Computed values

At the PBEsol level, tetragonal Br8 Cs4 Fe1 Li1 [P4/mmm, No. 123] shows a formation energy of -1.42 eV/atom.

According to PBEsol, tetragonal As1 Ba1 P1 Pd2 [P4mm, No. 99] has a formation energy of -0.80 eV/atom.